rev-vdW-DF2 run on SiH2Br adsorbate on the Si termination of HfSi(210) (axis convention b < c < a) finished: shortest Si-Hf distance (adsorbate Si, surface Hf) = 2.61 Å, shortest H-Hf distance (adsorbate H, surface Hf) = 2.11 Å, shortest Br-Hf distance (adsorbate Br, surface Hf) = 2.78 Å, longest intra-adsorbate Si-H bond length = 1.61 Å, r(Si–Br) within the adsorbate = 2.56 Å